Simulation summary

Formula & Symmetry & System & Theory & Mean interatomic distance between aluminum and its 4 nearest neighbouring atoms [Å] & Mean interatomic distance between gallium and its 4 nearest neighbouring atoms [Å] \\
\hline
ordered Sc0.5Al0.25Ga0.25N & #6 & (1+1) SL & GGA-PBEsol & 1.920 & 1.961 \\